{"formula": "Ba2LuTaS6", "sg": "P21/c", "xc": "r2SCAN with the gap of HSE06, with independent particles", "film's extinction coefficient k at 193 nm": 1.19, "film's refractive index n at 193 nm": 2.15}
{"formula": "Li2Ti2O3", "sg": "R-3m", "xc": "TASK", "calculated excess of the least direct gap over the band gap in TASK [eV]": 0.00}